Computed values

r²SCAN run on Zr6C2O3N (C2/m) finished: formation energy = -2.08 eV per atom
r²SCAN run on AcMgIO6 (P312) finished: formation energy = -2.04 eV per atom
r²SCAN run on VNiAl2 (P4/mmm) finished: formation energy = -0.50 eV per atom
r²SCAN run on Bi3O3(PO4) (C2/m) finished: formation energy = -1.74 eV per atom
r2SCAN+rVV10 run on CdIn2Br4 (Pbam) finished: formation energy = -0.85 eV per atom
r2SCAN+rVV10 run on RbKGeTeSe2 (C2/m) finished: formation energy = -0.89 eV per atom
r2SCAN+rVV10 run on C13H20Br2O5 (P1) finished: formation energy = -0.32 eV per atom
r²SCAN run on LaAlO3 (P-1) finished: formation energy = -3.50 eV per atom [experimental value: La2Al2O6 (R-3c): formation enthalpy = -3588 kJ/mol (298 K)]
r²SCAN run on BaNiSi2 (R-3m) finished: formation energy = -0.53 eV per atom
r2SCAN+rVV10 run on LiAgNpCl6 (P-31c) finished: formation energy = -1.85 eV per atom
r²SCAN run on KBa4Np3O12 (Im-3m) finished: formation energy = -3.17 eV per atom
r²SCAN run on PdAu5Bi4 (I4) finished: formation energy = -0.03 eV per atom